DFT results

HfInS₂ [R3̄m, No. 166] / DFT-r2SCAN / mean atomic volume 24.6 Å³ per atom
ScCN₂F [Cmcm, No. 63] / DFT-PBEsol / ε(0) 16.2
Ag₂ZnGeSe₂S₂ [C2, No. 5] / DFT-PBEsol / enthalpy of formation -0.32 eV/atom
V₂Fe [P3̄m1, No. 164], at the lattice parameters of V₂Ru / PET-OMat-S (machine-learned potential) / softest optical mode frequency at q = 0 (negative if unstable) 189.9 cm^-1
GaBiS4 [Cmmm] / PBEsol+D3(BJ) / softest optical mode frequency at q = 0 (negative if unstable) -98.79 cm^-1
CuNiBi2In8 [I4/mmm] / DFT-r2SCAN / calculated density 7.814 g/cm³ / mean distance to the closest neighbouring atom 2.787 Å / unit-cell edge length a 6.324 Å / unit-cell parameter c 15.50 Å / Ni–neighbour distance averaged over the 8 closest atoms 2.694 Å / Cu–neighbour distance averaged over the 8 closest atoms 2.743 Å
Mg₂RuIn [Imm2, No. 44] / WC / theoretical band gap E_g 0.00 eV
SrGaN [P4/nmm], -1% uniaxial strain along [100] / optB88-vdW / electronic density of states near the Fermi level (within about 0.2 eV) 0.166 states/eV per atom / strain energy per atom 0.423 meV atom⁻¹ / longitudinal stress in uniaxial tension (+) or compression (−) -0.949 GPa